formula & symmetry & functional & single-crystal elastic constant C33 [GPa] & single-crystal elastic constant C44 [GPa] & VRH Poisson's ratio & longitudinal sound velocity v$_l$ (polycrystalline) [km/s] & S-wave velocity of the polycrystalline material [km/s] & Debye temperature from elastic constants [K] \\
\hline
Rh2Ni4AlGe5 & I4/mmm & PBEsol & 215.7 & 39.31 & 0.429 & 4.826 & 1.703 & 246.3 \\